Ba2BiAlO6 [Fm-3m]
functional: r2SCAN + spin-orbit coupling
remark: The undoped crystal's own electrons and holes change the coefficient by 10 μV/K or more up to 10¹⁸ per cm³ at 300 K, up to 10²⁰ at 600 K and up to 10²⁰ at 900 K, and the second set's often at heavier doping and lower temperature too. Those values, of which some even have their sign reversed, hang on the gap, and on giving electrons and holes the same relaxation time. r2SCAN usually makes a gap too narrow. HSE06 gives these bands a gap of 1.24 eV
300 K intrinsic carrier concentration: 5.5e+16 per cm³
600 K intrinsic carrier concentration: 3.1e+18 per cm³
900 K intrinsic carrier concentration: 1.4e+19 per cm³

Ba2Mn2Sb2O [P63/mmc], 600 K
functional: r2SCAN+rVV10
size of cubic forces relative to harmonic forces in per cent for classical thermal motion: 28
percent 4-phonon contribution to τ⁻¹ of heat-carrying phonons: 14
100 × κC/(κP + κC): 6